Computed values

trigonal hafnium niobium sulfide HfNbS4 (space group P-3m1), Sc incorporated on the Hf sublattice (ScHf), 1 in 4; PBE+D3(BJ); substitution energy: 0.21 eV
tetragonal Ti-Nb-Al compound Ti4Nb3Al9 (space group P4/mmm), Mn incorporated on the Ti sublattice (MnTi) (site 2 of 3), 1 in 8; PET-OMat-S (machine-learned potential); substitution energy: 0.69 eV
tetragonal titanium oxide TiO2 (space group I4/m), Nb incorporated on the Ti sublattice (NbTi), 1 in 12; PET-OMat-S (machine-learned potential); substitution energy: 1.57 eV
trigonal Sn2SSeTe2 (space group P3m1), Cl incorporated on the Te sublattice (ClTe) (site 1 of 2), 1 in 8; PBE+D3(BJ); substitution energy: -1.31 eV
rhombohedral Pd-Zn-Al compound PdZnAl4 (space group R-3m), Ga incorporated on the Zn sublattice (GaZn), 1 in 4; PET-OMAD-S (machine-learned potential); substitution energy: -0.11 eV
MgZn3S3Se (space group R3m), Cu substituting for Zn (next to 4 S), 1 in 12; PET-OMat-S+D3(BJ) (machine-learned potential); substitution energy: 1.60 eV
WCrS2Se2 (space group P3m1), As substituting for S (next to 3 Cr), 1 in 8; DFT (LDA) (remark: doubtful: it includes the strain energy of another functional's geometry); substitution energy: 1.63 eV
Ge3Si3N8 (space group Cc), Ga substituting for Ge (site 1 of 3), 1 in 6; DFT-PBEsol; substitution energy: 0.96 eV
monoclinic ordered Hf0.5Zr0.5S2 (space group P2/m), Bi incorporated on the Hf sublattice (BiHf), 1 in 4; DFT (LDA) (remark: doubtful: it includes the strain energy of another functional's geometry); substitution energy: 4.98 eV
GeAsSe, Al incorporated on the Ge sublattice (AlGe) (site 2 of 2) in a sheet, 1 in 8; r2SCAN+D3(BJ) (remark: doubtful: it includes the strain energy of another functional's geometry); substitution energy: -0.01 eV
WSeTe, Sb incorporated on the W sublattice (SbW) in a sheet, 1 in 12; MACE-MPA-0+D3(BJ) (machine-learned potential); substitution energy: 2.00 eV
triclinic In7As4Sb3 (space group P1), Ga incorporated on the In sublattice (GaIn) (site 2 of 4), 1 in 14; DFT-PBE; substitution energy: -0.04 eV
rhombohedral Si7C (space group R3), Al incorporated on the C sublattice (AlC), 1 in 4; DFT-PBE; substitution energy: -0.32 eV
tetragonal Ru-Al compound RuAl2 (space group I4/mmm), Fe incorporated on the Ru sublattice (FeRu), under -0.5% of biaxial strain in the (001) plane, 1 in 9; DFT-PBEsol; substitution energy: 0.90 eV
trigonal TiSi3C4 (space group P3m1), Sb incorporated on the Si sublattice (SbSi) (site 1 of 3), 1 in 12; DFT-r2SCAN (remark: doubtful: it includes the strain energy of another functional's geometry); substitution energy: 3.41 eV
rhombohedral calcium nickel hydride CaNiH3 (space group R-3m), Cd incorporated on the Ca sublattice (CdCa), 1 in 7; DFT (LDA) (remark: doubtful: it includes the strain energy of another functional's geometry); substitution energy: 2.76 eV
mullite-type Bi2Al4O9, Pb incorporated on the Bi sublattice (PbBi), 1 in 4; DFT-PBE (remark: doubtful: it includes the strain energy of another functional's geometry); substitution energy: 1.53 eV
orthorhombic niobium molybdenum sulfide NbMo3S8 (space group Pmm2), Al incorporated on the Mo sublattice (AlMo) (site 1 of 3), 1 in 6; r2SCAN+D3(BJ); substitution energy: 3.13 eV
trigonal gallium indium phosphide Ga2InP3 (space group P3m1), Si incorporated on the Ga sublattice (SiGa) (site 1 of 2), 1 in 8; DFT-r2SCAN; substitution energy: 1.58 eV
rock-salt TiN (space group Fm-3m), S substituting for N, 1 in 16; DFT-PBE (remark: doubtful); substitution energy: 2.79 eV
WMo3S6Se2 (space group Cm), Ta substituting for Mo (site 3 of 3), 1 in 6; PET-OMAD-S+D3(BJ) (machine-learned potential); substitution energy: -0.56 eV
tetragonal ordered MgTe0.5Se0.5 (space group P-4m2), I incorporated on the Te sublattice (ITe), 1 in 8; LAK (remark: doubtful: it includes the strain energy of another functional's geometry); substitution energy: 1.59 eV
GeSn3O8 (space group Immm), Cl substituting for O (site 3 of 3), 1 in 16; DFT-PBE; substitution energy: 3.38 eV
rhombohedral GeSb2Te4 (space group R-3m), Si incorporated on the Sb sublattice (SiSb), 1 in 8; DFT-PBEsol; substitution energy: 0.32 eV